WC predicts that a (001)-oriented SC16 gallium(III) arsenide surface (d<sub>slab</sub> = 10.4 Å) (remark: doubtful: it includes the strain energy of another functional's geometry) has a surface energy per unit area of 0.56 J m⁻². Measurements on GaAs (zinc-blende, F-43m) find a surface energy of 0.86 J/m² ((110) face).

DFT (PBEsol) gives Se<sub>P</sub> (site 1 of 2) in In<sub>6</sub>P<sub>2</sub>As<sub>3</sub>Sb [C2, #5] (1 in every 6 substituted) (remark: doubtful) a substitution energy E<sub>sub</sub> of -0.30 eV.

r2SCAN meta-GGA gives a film, in (110) orientation, of Ru<sub>3</sub>Ir<sub>2</sub>NiAl<sub>2</sub> (≈8-Å-thick layer with the outermost Al substituted by Cu, indices in the ordered crystal's lattice basis) a D(E) averaged from about 0.2 eV below to about 0.2 eV above E<sub>F</sub> of 0.978 states/eV per atom.

DFT-LDA predicts that a (100)-oriented Ag<sub>4</sub>Al<sub>5</sub> surface [I4/mmm, #139] (d<sub>slab</sub> = 8.6 Å) (remark: doubtful: it includes the strain energy of another functional's geometry) has a surface energy per unit area of 1.07 J m⁻².

r2SCAN+SOC predicts that Pd3Ge [Pnma] has a D(E) averaged from about 0.4 eV below to about 0.4 eV above E<sub>F</sub> of 0.284 states/eV per atom.

HSE06 hybrid DFT predicts that Mg3PdAl3Ge2 [P-62m] has a B<sub>0</sub> of 82 GPa.

HSEsol+SOC gives Zr<sub>W</sub> in TaWGeSi<sub>3</sub> [P4mm, #99] (1 in every 4 substituted) a D(E) averaged from about 0.4 eV below to about 0.4 eV above E<sub>F</sub> of 0.218 states/eV per atom.

HSE06 hybrid DFT predicts that a (10-10)-oriented In<sub>2</sub>Ga<sub>4</sub>As<sub>3</sub>Sb<sub>3</sub> surface [P31m, #157] (d<sub>slab</sub> = 19.1 Å) has an ionisation energy of 4.86 eV.

r2SCAN+D3(BJ) gives a free-standing 2D crystal of Ni<sub>5</sub>AsTe<sub>2</sub> [I4/mmm, #139] (3L) a mean nearest-neighbour distance of 2.462 Å, a vertical distance between the top and bottom atoms of 25.23 Å and an average interlayer distance d of 9.338 Å.

HSE06 hybrid DFT gives Ti<sub>Sc</sub> (8-fold site) in Sc<sub>4</sub>AgZnGa<sub>2</sub> [R-3m, #166] (1 in every 16 substituted) (remark: doubtful: it includes the strain energy of another functional's geometry) a substitution energy E<sub>sub</sub> of 0.44 eV.

mBEEF gives Te substituting for Br (site 1 of 2) in Na2CaGeBr6 [R3] (1 in 18) a calculated largest spacing between adjacent energy levels near the Fermi level of 2.514 eV and a calculated gap between the highest occupied and lowest unoccupied levels of 0.812 eV.

PET-MAD-S 1.6 (machine-learned potential) gives Ca substituting for Mg (4-fold site) in Mg9Si5 [P63/m] (1 in 18) a substitution energy E<sub>sub</sub> of -0.69 eV.

DFT-LDA gives TiSn4Se10 [C2/m] a D(E) averaged from about 0.4 eV below to about 0.4 eV above E<sub>F</sub> of 0.269 states/eV per atom.

DFT-LDA gives neutral O<sub>i</sub> in Au<sub>5</sub>Ag [Amm2, #38] (36-atom cell, Ag-rich growth conditions) (remark: doubtful: it includes the strain energy of another functional's geometry) a formation energy E<sub>f</sub> of 0.09 eV.

AM05 gives the (11-20) surface of LaInAl [P-6m2] (7.1 Å film) a D(E) averaged from about 0.2 eV below to about 0.2 eV above E<sub>F</sub> of 0.890 states/eV per atom.

HSE06 hybrid DFT predicts that a neutral Si vacancy (site 2 of 9) in Sn2Ge5Si9 [P1] (32-atom cell, from the pure elements) (remark: doubtful: it includes the strain energy of another functional's geometry) has a formation energy E<sub>f</sub> of 2.35 eV.